{"compound": "MgO4Y2", "space_group": "Cmce", "method": "DFT-PBEsol", "ΔHf [eV atom⁻¹]": -3.30}